compound	case	functional	remark	change in adsorption energy from the clean surface (positive if weaker) [eV]
N2H4 adsorbed on Ru(10-15) precovered with 0.6 cymene per nm²	1.69 nm² cell, cymene: p-cymene	rev-vdW-DF2	this method missed its lab check on clean surfaces; the search may have missed a lower arrangement of the layer; the clean surface's cell may differ in width	0.13
(CH3)3CNH2 on acac-precovered Mo(110) (2.3 acac/nm²)	1.75 nm² cell, acac: acetylacetonate	RPBE//rev-vdW-DF2	the same calculation in rev-vdW-DF2 missed its lab check on clean surfaces; the layer has a lower arrangement that the search missed; the clean surface's cell may differ in width	1.05